First-principles data

RPBE predicts that diffusion of the interstitial N along the (101) twin boundary in MnP-type NiSi (remark: not checked against measurements; some host atoms leave their sites in the lowest form) has a segregation energy referenced to the identical defect in bulk NiSi (negative values favor segregation) of -1.48 eV.